DFT results

compound  symmetry  theory  remark  excess enthalpy over a mechanical mixture of P42/mmc CuO and P42/mmc NiO [meV per atom]
CuNi3O4  Fmmm  rev-vdW-DF2  doubtful: it includes the strain energy of another functional's geometry  0.229